reaction RuCp2* → Ru(cyclo[CCHCHCHCH])(Cp)* + H* on Ru(0001) precovered with 10.1 H per nm², surface cell area 1.59 nm² by harmonic transition-state theory on r²SCAN+rVV10//rev-vdW-DF2 (remark: the same calculation in rev-vdW-DF2 missed its lab check on clean surfaces' barriers; the search may have missed a lower arrangement of the layer; any barrier to entering the layer is left out; may be too fast, as any rise to the separated fragments isn't counted) → log10 of the reaction probability per collision from the gas (300 °C, if the layer doesn't block it) 0.0
chlorine substituting for oxygen in amorphous InGaZnO4 with a low density of 5.24 g/cm³, on the site of the oxygen atom that had bonds of 1.82, 1.90 and 2.11 Å to Ga, Zn and In, EF at the bottom of the conduction band, with respect to ½Cl2 and ½O2 by HISS (remark: a learned potential made the glass; not checked against measurements; one site in one model) → formation energy (charge +1) 2.35 eV
monoclinic HfO2 (P21/c), interstitial F next to interstitial H, net spin 0 μB at charge 0 and 1 μB at charge -1 by r²SCAN (remark: one charge is never the lowest (negative U); one charge would lose its carrier to a band; from an extrapolated curve; such barriers missed their lab check, and real ones can be far lower) → classical capture barrier from the configuration-coordinate curves (electron capture at charge 0) 0.21 eV, Marcus capture barrier (electron capture at charge 0) 0.23 eV
alpha-quartz SiO2, substitutional germanium impurity at the silicon site paired with an interstitial hydrogen atom, charge 0, spin 1/2, about C1 symmetry, nucleus: Ge with 3 O at 1.74 to 1.80 Å, part of the defect and with the most spin by PBEsol on HSE06 geometries (remark: this charge is never the stable one) → quadrupole coupling eQVzz/h of ⁷³Ge -14.1 MHz, net spin on the atom (in its Voronoi cell) 0.496 electrons
AlCl3 adsorbed on 4H-SiC(000-1), with one H on each top C atom, coverage 1.02 per nm², intact by RPBE-D3//r²SCAN+rVV10 (remark: not checked against measurements; counts from the monomer, though the vapour can be largely dimers) → adsorption energy (negative if bound) -0.53 eV
Cl-terminated Si(100)-(2×1) (one Cl per dimer atom), surface Cl atom (bonded to Hf of the adsorbate; 2.4 Å above the adsorbate-free surface's top heavy atom) beside reacted Hf(OMe)4 (turned into C4H12Cl2HfO4 (with Cl2 from the slab, on Si)), adsorbate coverage of 0.85 per nm² by r²SCAN+rVV10 (remark: other products may be lower) → bond length Cl-Hf (to the adsorbate) 2.38 Å
cubic Cu (Fm-3m), atomic fluorine adsorbed on the (100) surface, unreconstructed vicinal (9 -1 1) surface, steps along [011], terrace width 11.4 Å, one F per 7.6 Å of step length, F at a step site, bound to 2 step-edge Cu by RPBE on rescaled PBEsol geometries (remark: not checked against measurements) → energy relative to its best terrace site -0.29 eV
gaseous SiMe(SH)⁺, doublet, cation of: methyl(sulfanyl)silicon by ωB97X-D3(BJ) → zero-point energy 1.259 eV, lowest harmonic wavenumber 40 cm-1, highest harmonic wavenumber 3174 cm-1